{"compound": "Ga4As3Bi", "space_group": "P-43m, No. 215", "method": "HSE06", "theoretical direct band gap [eV]": 0.225}
{"compound": "In3AlNP3", "space_group": "Cm, No. 8", "system": "shear strain of +1.8% between the [001] and [010] directions", "method": "PBEsol", "elastic strain energy [meV per atom]": 0.819, "shear stress component [GPa]": 0.699}
{"compound": "SrInZn2Ga", "space_group": "Imm2, No. 44", "method": "r2SCAN", "electron-phonon mass enhancement parameter λ": 0.419, "mean free path of electrons at 300 K [nm]": 9.790}
{"compound": "HfTiS4", "space_group": "Pmn21", "method": "TPSS", "remark": "doubtful: it includes the strain energy of another functional's geometry", "heat of formation [eV/atom]": -1.31}
{"compound": "Ag2TeI4", "space_group": "I4/m", "method": "r2SCAN", "remark": "without LO-TO splitting", "highest-frequency Γ mode without LO–TO splitting [cm^-1]": 134}
{"compound": "Mo2ZrN", "space_group": "Cmmm, No. 65", "method": "LDA", "theoretical electronic band gap [eV]": 0.00}
{"compound": "Tl2WCl6", "space_group": "Fm-3m, No. 225", "method": "PBEsol", "wavenumber of the lowest-lying optical phonon at the Brillouin zone centre (negative if imaginary) [cm^-1]": 22.86}
{"compound": "AgCuHgGeSe4", "space_group": "I-4", "system": "+0.5% biaxial strain in the (100) plane", "method": "HISS", "theoretical electronic band gap [eV]": 0.92}